fluorinated monoclinic HfO2(-111), with 18.3 F per nm², recoil ejection of HfF from the surface, kick along the outward normal to the group HfF as a whole with ligands that it shared with its neighbours, which has 4 Hf-O, 3 Hf-F and 1 F-Hf bonds to the surface and whose Hf lies 2.72 Å below the highest atom, 1.31 nm² cell at 0 K
functional: PBEsol on r2SCAN geometries
remark: not checked against measurements
unrelaxed removal energy of neutral HfF (all atoms fixed): 19.55 eV

bare Ta(110), surface Ta atom (bonded to H and 10 Ta; level with the adsorbate-free surface's top heavy atom; one of 2 alike) beside reacted HF (split into F (on Ta) and H (on Ta)), coverage 0.81 per nm²
functional: RPBE ΔSCF on r2SCAN+rVV10 geometries
remark: its lab check passed, but had no case like this; other products may be lower
E_B(Ta 4f7/2) (E_F = 0, calibrated to one experimental line): 21.90 eV
XPS chemical shift of Ta 4f7/2 from the substrate component: 0.33 eV

bare zinc-blende ZnS(110), surface Zn atom (bonded to 3 S, and to Cl of the adsorbate; level with the adsorbate-free surface's top heavy atom) beside reacted SiCl4 (split into Cl3Si (on S and Zn) and Cl (on Zn)), coverage 0.82 per nm²
functional: r2SCAN ΔSCF on r2SCAN+rVV10 geometries
remark: its lab check passed, but had no case like this; its calibration, in a metal, may not carry over; other products may be lower
BE(Zn 2p3/2) relative to E_vac of the surface prior to adsorption (single-line experimental calibration): 1027.33 eV

gaseous Ir(MeCp)(cod), name: (1,5-cyclooctadiene)(methylcyclopentadienyl)iridium
functional: binary-encounter-Bethe (BEB) theory on G0W0 levels//ωB97X-D3(BJ)
remark: not checked against measurements
total EI cross section (8 eV): 0.336 Å²
total EI cross section (10 eV): 2.10 Å²
total EI cross section (12 eV): 4.81 Å²
total EI cross section (15 eV): 10.3 Å²
total EI cross section (20 eV): 20.3 Å²
total EI cross section (30 eV): 34.2 Å²

a regular Si atom (as a self-trapping site) near the interface of amorphous SiO2 on amorphous InGaZnO4, 0.4 Å into the amorphous SiO2 from interface 2, at a site bonded to 4 O
functional: HSE06
remark: one site in one model
M_tot (spin) for charge state 0: 0.00 μB

a parallel bilayer of WSi2N4 with its upper layer shifted 1/6 of the cell's long diagonal from AbBcBbA AbBcBbA stacking, under a vertical pressure of 8 GPa, sites lettered from the bottom, anions in capitals, AbBcBbA BcCaCcB is at 1/3
functional: r2SCAN+rVV10
remark: not checked against measurements
energy (enthalpy) relative to AbBcBbA BcCaCcB stacking: 116.74 meV per unit cell
vertical separation between the closest atomic planes of neighboring layers: 2.791 Å
electrostatic potential difference (vacuum above minus vacuum below): 97.0 mV

hydroxylated rutile SnO2(110), with 4.7 terminal OH and 4.7 bridging OH per nm², ordered monolayer of the aminosilane C8H21NSi (O-H* + R-SiMe2(NMe2) → O-SiMe2R* + HNMe2, R = butyl), 3.11 molecules per nm², 2 per cell
functional: rev-vdW-DF2
remark: this kind of calculation missed its lab check; sensitive to the slab's thickness
monolayer thickness (top atom of the uncoated surface to top atom of the molecules, excluding H): 6.2 Å

Ce-doped antipolar orthorhombic Pbca ZrO₂ with 6.25% of the cation sites occupied by Ce, clamped to the polar phase's (001) plane at +3% biaxial strain, in its own lowest orientation, one quasi-random Zr30Ce2O64 cell
functional: HSE06 on r2SCAN+rVV10 geometries
remark: not checked against measurements
shift of the highest occupied level from its position in the polar Pca2_1 film, using anion alignment: -0.08 eV
ΔE_CBM vs polar Pca21 film (anion alignment): 0.07 eV